Computed values

Within HSE06, the Pd₈BaP₂(001) surface in C2/m (7.5 Å slab) is found to have a calculated band gap of 0.00 eV.

Ga₅AlIn₂B₂P₁₀ in Cm was studied in PET-OMat-S (machine-learned potential), where its formation energy equals -0.20 eV per atom.

A substitutional Al impurity at the Sn site in Sn₂CuNi in P3̄m1 (1/18 substitution) was studied in r2SCAN+SOC, where its density of states within about 0.4 eV of the Fermi level equals 0.388 states/eV per atom.

the KIBr₂(101̄0) surface in R3̄m (9.1 Å slab) was studied in HSE06, where its mean distance to the nearest neighbour equals 2.803 Å, its distance between the film's outermost nuclei equals 9.733 Å and its shortest distance between two atoms equals 2.599 Å.